Computed values

PBEsol0 run on MgO6Sc2V [P1], neutral oxygen vacancy (site 1 of 6), 30-atom cell finished: calculated largest energy gap near the Fermi level = 2.849 eV, calculated E_LUMO − E_HOMO = 2.849 eV, cell spin magnetic moment = 5 Bohr magnetons, max. atomic spin moment ms = 1.599 Bohr magnetons
PBEsol0 run on F3In2 [P-1] finished: calculated largest energy gap near the Fermi level = 1.785 eV, calculated E_LUMO − E_HOMO = 1.785 eV
hybrid DFT (HSE06) run on K2Na2SeTe [P4mm], silver-on-sodium substitution, 1 in 8 finished: calculated largest energy gap near the Fermi level = 2.431 eV, calculated E_LUMO − E_HOMO = 2.431 eV
CAM-B3LYP run on SnZrO3 [R-3] finished: calculated largest energy gap near the Fermi level = 5.923 eV, calculated E_LUMO − E_HOMO = 5.923 eV
r2SCAN0 run on Al2CaO6Si [Cc] finished: calculated largest energy gap near the Fermi level = 7.863 eV, calculated E_LUMO − E_HOMO = 7.863 eV
hybrid DFT (HSE06) run on LiAg3Br4 [I-42m], neutral Li vacancy, 32-atom cell finished: calculated largest energy gap near the Fermi level = 3.039 eV, calculated E_LUMO − E_HOMO = 0.000 eV
hybrid DFT (HSE06) run on In3GaTeS3 [Pm] finished: calculated largest energy gap near the Fermi level = 1.816 eV, calculated E_LUMO − E_HOMO = 1.816 eV
RS-DDH run on CoGeNb [F-43m] finished: calculated largest energy gap near the Fermi level = 1.378 eV, calculated E_LUMO − E_HOMO = 1.378 eV
HSE06+D3(BJ) run on BrIS2Sc2 [Pmm2], selenium-on-bromine substitution, 1 in 4 finished: calculated largest energy gap near the Fermi level = 1.319 eV, calculated E_LUMO − E_HOMO = 1.075 eV, cell spin magnetic moment = 1 Bohr magnetons, max. atomic spin moment ms = 0.510 Bohr magnetons
revPBE0 run on AgCu2PS4 [Pmn21], iron-on-copper substitution, 1 in 8 finished: calculated largest energy gap near the Fermi level = 2.446 eV, calculated E_LUMO − E_HOMO = 2.446 eV, cell spin magnetic moment = 3 Bohr magnetons, max. atomic spin moment ms = 2.803 Bohr magnetons
evGW0@r2SCAN run on 2H-Te2W, ruthenium-on-tungsten substitution, 12.5% Ru finished: calculated largest energy gap near the Fermi level = 0.602 eV, calculated E_LUMO − E_HOMO = 0.602 eV [experiment: Te2W (1T', 6-layer polytype): band gap = 0.06 eV (quantum spin Hall monolayer on bilayer graphene/6H-SiC, ARPES)]
DD-RSH-CAM run on wolframite InNbO4, sulfur-on-oxygen substitution (next to 1 Nb), 1 in 16 finished: calculated largest energy gap near the Fermi level = 4.754 eV, calculated E_LUMO − E_HOMO = 4.754 eV
LMBJ run on gamma-Ge3N4 [Fd-3m] finished: calculated largest energy gap near the Fermi level = 3.435 eV, calculated E_LUMO − E_HOMO = 3.435 eV
DFT (r2SCAN) run on Cs2GeSe4 [P-1] finished: calculated largest energy gap near the Fermi level = 2.086 eV, calculated E_LUMO − E_HOMO = 2.086 eV
hybrid DFT (HSE06) run on Lu6O12W [R-3], sulfur-on-oxygen substitution (next to 4 Lu), 4.17% S finished: calculated largest energy gap near the Fermi level = 3.392 eV, calculated E_LUMO − E_HOMO = 3.392 eV
evGW@r2SCAN run on Al3Ga2In2Sb7 [P1], neutral gallium antisite on the indium site (site 1 of 2), 28-atom cell finished: calculated largest energy gap near the Fermi level = 1.163 eV, calculated E_LUMO − E_HOMO = 1.163 eV